Simulation summary

GGA-PBEsol gives Zn at the Σ19 (331) symmetric tilt grain boundary about [1-10] in fcc Cu (solute concentration per unit boundary area: 0.9 nm⁻²) (remark: the same calculation in r2SCAN missed its lab check) a ΔE_seg of the lowest-energy segregation site vs. the most stable bulk Cu site (negative = favourable) of -0.08 eV.